Calculated properties

r²SCAN+rVV10 with HSE06 band edges predicts that Y on Ba's site in BaLaAuTeSe2 [Cmcm] has a charge-state transition level (+/-) referenced to the VBM of 1.19 eV and a charge-state transition level (+/-) under the CBM of 0.58 eV. r²SCAN+rVV10 with HSE06 band edges predicts that I_Se in triclinic GaSe2 [P1] (at (0.4, 0.49, 0.43), Wyckoff 1a) has a charge-state transition level (+/0) referenced to the VBM of 0.62 eV, a charge-state transition level (+/0) under the CBM of 0.98 eV, a charge-state transition level (0/-) referenced to the VBM of 1.15 eV and a charge-state transition level (0/-) under the CBM of 0.45 eV. HSE gives Mg on Al's site next to Zr on Al's site in wurtzite AlN [P63mc] (remark: at or just beyond a band edge in HSE06) a charge-state transition level (-/2-) referenced to the VBM of 5.88 eV and a charge-state transition level (-/2-) under the CBM of -0.29 eV. r²SCAN+rVV10 with HSE06 band edges predicts that H_i in cubic ordered Hg0.25Cd0.75Te [P-43m] (remark: further charges may be stable) has a charge-state transition level (+/-) referenced to the VBM of 1.08 eV and a charge-state transition level (+/-) under the CBM of 0.04 eV. r²SCAN+rVV10 with HSE06 band edges predicts that Nb_Ti in FeOCl-type TiNI has a charge-state transition level (+/0) referenced to the VBM of 0.54 eV and a charge-state transition level (+/0) under the CBM of 0.01 eV. r²SCAN with HSE06 band edges predicts that V_O in rhombohedral ZnAl10O16 [R3m] (at (0.19, 0.81, 0.02) on the 9b Wyckoff position) (remark: further charges may be stable) has a charge-state transition level (2+/+) referenced to the VBM of 3.04 eV, a charge-state transition level (2+/+) under the CBM of 3.37 eV, a charge-state transition level (+/0) referenced to the VBM of 3.42 eV and a charge-state transition level (+/0) under the CBM of 2.99 eV. HSE gives F_O in orthorhombic Te2SeO7 [Pmn21] (at (0, 0.1, 0.13), Wyckoff 2a) a charge-state transition level (+/-) referenced to the VBM of 1.64 eV and a charge-state transition level (+/-) under the CBM of 2.91 eV. HSE gives Mo_V in InVO4-V (remark: further charges may be stable) a charge-state transition level (+/0) referenced to the VBM of 2.30 eV and a charge-state transition level (+/0) under the CBM of 0.74 eV. HSE predicts that Lu_Nb in monoclinic fergusonite LuNbO4 (remark: further charges may be stable) has a charge-state transition level (0/-) referenced to the VBM of 0.71 eV, a charge-state transition level (0/-) under the CBM of 4.52 eV, a charge-state transition level (-/2-) referenced to the VBM of 1.21 eV and a charge-state transition level (-/2-) under the CBM of 4.01 eV. r²SCAN with HSE06 band edges gives V_S in tetragonal Cu2GaBS4 [I-4] (remark: further charges may be stable) a charge-state transition level (2+/0) referenced to the VBM of 0.42 eV, a charge-state transition level (2+/0) under the CBM of 2.66 eV, a charge-state transition level (0/-) referenced to the VBM of 1.84 eV, a charge-state transition level (0/-) under the CBM of 1.24 eV, a charge-state transition level (-/2-) referenced to the VBM of 2.21 eV and a charge-state transition level (-/2-) under the CBM of 0.87 eV. DD-RSH-CAM gives V_Li in tetragonal LiCa2C3H [P4/mbm] a charge-state transition level (0/-) referenced to the VBM of 0.00 eV and a charge-state transition level (0/-) under the CBM of 2.33 eV. PBE0 predicts that C on O's site next to interstitial F in alpha-quartz SiO2 [P3221] (remark: C_O–F_i(-3) can rearrange into a lower defect; C_O–F_i(-3) may not be converged; C_O–F_i can rearrange into a lower defect) has a charge-state transition level (-/3-) referenced to the VBM of 6.67 eV.